Computed values

Task: estimate the r2SCAN meta-GGA result for GaAgY4 (space group #123).
Answer: volume 27.0 Å³/atom

Task: estimate the r2SCAN meta-GGA result for ordered In0.4Ga0.6P0.8Sb0.2 (space group #160) (under biaxial strain of +1.6% in the (0001) plane).
Answer: energy relative to the unstrained cell 5.672 meV/atom and mean in-plane stress, positive in tension 2.292 GPa

Q: What does HSE06+D3(BJ) give for BiSbSTe2 (space group #8) (uniaxial strain ε = +1% along [010])?
A: The calculated band gap is 0.75 eV.

Q: What does MACE-MPA-0 (machine-learned potential) give for Al6PtSi2 (space group #189)?
A: The formation energy is -0.25 eV/atom.

Task: estimate the MS-PBEl result for Heusler Co2MnGa (space group Fm-3m).
Answer: volume 11.4 Å³/atom

Task: estimate the optPBE-vdW result for PbSiGe2 (space group #12).
Answer: calculated band gap 0.00 eV

Task: estimate the r2SCAN meta-GGA result for IrLaGe (space group #194).
Answer: volume 22.5 Å³/atom

Task: estimate the MACE-MPA-0 (machine-learned potential) result for Al2Ga2B2Sb3P3 (space group #5).
Answer: longitudinal speed of sound in a polycrystal 5.276 km/s, transverse speed of sound in a polycrystal 2.718 km/s and elastic Debye temperature 327.4 K

Q: What does GGA-PBEsol give for Ga2InY3La3Ge3 (space group #5)?
A: The volume is 25.3 Å³/atom.

Task: estimate the r2SCAN+D3(BJ)-ATM result for ScSb2Se3SBr (space group #8).
Answer: mean electronic relative permittivity 8.818 and long-wavelength refractive index (mean over directions) 2.970

Q: What does HSE06+BSE give for ZnSiN2 (space group I-42d) (+2.4% biaxial strain in the (001) plane, other dimensions held)?
A: The refractive index at 589 nm with excitons is 2.334.
When ZnSiN2 (Pna21) is measured, the refractive index is 2.205 (film, at 676.4 nm, along c, TE max guided mode, assumed to be n_z).

Q: What does TM give for ordered HfPtZn0.5Hg0.5 (space group #12)?
A: The volume is 17.5 Å³/atom.